Computed values

| formula | case | functional | result |
|---|---|---|---|
| gaseous GeH3Me⁺ | doublet, in loosely held pieces, cation of: methylgermane | ωB97X-D3(BJ) | shortest Ge–H interatomic distance 1.543 Å; distance between Ge and C 1.933 Å |
| gaseous GeH2(NMe3)⁻ | doublet, in loosely held pieces, anion of: dihydrido(trimethylamine)germanium | ωB97X-D3(BJ) | shortest Ge–H interatomic distance 1.619 Å; distance between Ge and N 4.915 Å |
| gaseous GeH2I2⁺ | doublet, rearranged, cation of: diiodogermane | ωB97X-D3(BJ) | shortest Ge–H interatomic distance 1.515 Å; shortest Ge–I interatomic distance 2.509 Å |